* La2Ni2Pd2Zn3Ge3 (space group P-3m1): r2SCAN (remark: doubtful: it includes the strain energy of another functional's geometry) ΔH_mix relative to La2Pd4Zn3Ge3 (P6/mmm) and La2Ni4Zn3Ge3 (P6/mmm) 23.82 meV per atom